Calculated properties

According to ωB97M-V/C-PCM//B3LYP-D4 with no outer waters, the reaction [Ge(OH)4] + C6H6O ⇌ [Ge(C6H5O)(OH)3(H2O)] in aqueous solution (ligand, in any protonation state: phenolate) (remark: not checked against measurements, and ωB97M-V/SMD's mean absolute error on binding constants is 9.3 log units) has a log K at 25 °C of -6.0.
At the PBE0-D3(BJ)/SMD//B3LYP-D4 with no outer waters level, the reaction [TaO(OH)3(H2O)2] + C6H9N3O2 ⇌ [TaO(C6H8N3O2)(OH)2] + 3 H2O in aqueous solution (ligand, in any protonation state: L-histidinate) (remark: not checked against measurements, and ωB97M-V/SMD's mean absolute error on binding constants is 9.3 log units) shows a log K at 25 °C of 10.3.
According to ωB97M-V/SMD//B3LYP-D4 with no outer waters, the ligand-exchange equilibrium [Hf(OH)2(H2O)6]²⁺ + C2H5NO2 ⇌ [Hf(C2H4NO2)(OH)(H2O)4]²⁺ + 3 H2O in water (ligand, in any protonation state: acetohydroxamate) (remark: not checked against measurements, and ωB97M-V/SMD's mean absolute error on binding constants is 9.3 log units) has a log K at 25 °C of 12.2 and a Δ_rG⦵(25 °C) of -69.4 kJ/mol.
At the LC-ωPBE-D3(BJ)/SMD//B3LYP-D4 with no outer waters level, the aqueous-phase conversion of [Ge(H3SiO4)(OH)4]⁻ to [Ge(H3SiO4)2(OH)3]⁻ by H4SiO4 with release of H2O (ligand, in any protonation state: silicate) (remark: not checked against measurements, and ωB97M-V/SMD's mean absolute error on binding constants is 9.3 log units) shows a log K at 25 °C of 1.4.
According to PBE0-D3(BJ)/SMD//B3LYP-D4 with 12 explicit outer waters, [WO2(C2O4)(OH)2]²⁻ + C2H2O4 ⇌ [WO2(C2HO4)(C2O4)(OH)]²⁻ + H2O in water (ligand, in any protonation state: oxalate) (remark: not checked against measurements, and ωB97M-V/SMD's mean absolute error on binding constants is 2.5 log units) has a log K at 25 °C of 0.3.
At the ωB97M-V/SMD//B3LYP-D4 with 12 explicit outer waters level, the aqueous equilibrium [WO3(OH)]⁻ + C7H6O3 ⇌ [WO2(C7H4O3)(OH)(H2O)]⁻ (ligand, in any protonation state: salicylate) (remark: not checked against measurements, and ωB97M-V/SMD's mean absolute error on binding constants is 2.5 log units) shows a log K at 25 °C of 5.6 and a Δ_rG⦵(25 °C) of -31.9 kJ/mol.
At the r2SCAN-D4/SMD//B3LYP-D4 with no outer waters level, the reaction [Ru(OH)4(H2O)2] + C6H8O7 ⇌ [Ru(C6H5O7)(OH)(H2O)2] + 3 H2O in aqueous solution (ligand, in any protonation state: citrate) (remark: not checked against measurements, and ωB97M-V/SMD's mean absolute error on binding constants is 9.3 log units) shows a log K at 25 °C of 16.5.
At the ωB97M-V/C-PCM//B3LYP-D4 with no outer waters level, the aqueous equilibrium [Ge(OH)5]⁻ + C4H6O5 ⇌ [Ge(C4H4O5)(OH)3]⁻ + 2 H2O (ligand, in any protonation state: L-malate) (remark: not checked against measurements, and ωB97M-V/SMD's mean absolute error on binding constants is 9.3 log units) shows a log K at 25 °C of 13.6.
At the ωB97M-V/SMD//B3LYP-D4 with no outer waters level, the aqueous-phase ligand exchange between [WO2(OH)2(H2O)2] and C2H4O2 yielding [WO2(C2H3O2)(OH)(H2O)2] + H2O (ligand, in any protonation state: acetate) (remark: not checked against measurements, and ωB97M-V/SMD's mean absolute error on binding constants is 9.3 log units) shows a log K at 25 °C of -0.9 and a Δ_rG⦵(25 °C) of 5.4 kJ/mol.
At the ωB97M-V/C-PCM//B3LYP-D4 with no outer waters level, [WO2(C2HO4)(C2O4)(OH)]²⁻(aq) + C2H2O4(aq) ⇌ [WO(C2O4)3]²⁻(aq) + 2 H2O (ligand, in any protonation state: oxalate) (remark: not checked against measurements, and ωB97M-V/SMD's mean absolute error on binding constants is 9.3 log units) shows a log K at 25 °C of 2.5.
According to LC-ωPBE-D3(BJ)/SMD//B3LYP-D4 with no outer waters, [WO2(C3H2O4)(OH)2]²⁻(aq) + C3H4O4(aq) ⇌ [WO2(C3H2O4)2]²⁻(aq) + 2 H2O (ligand, in any protonation state: malonate) (remark: not checked against measurements, and ωB97M-V/SMD's mean absolute error on binding constants is 9.3 log units) has a log K at 25 °C of 6.9.
At the DLPNO-CCSD(T)/CBS//B3LYP-D4 plus ωB97M-V/SMD solvation with no outer waters level, [Ge(OH)6]²⁻(aq) + C2H4O3(aq) ⇌ [Ge(C2H2O3)(OH)4]²⁻(aq) + 2 H2O (ligand, in any protonation state: glycolate) (remark: not checked against measurements, and ωB97M-V/SMD's mean absolute error on binding constants is 9.3 log units) shows a log K at 25 °C of 16.3.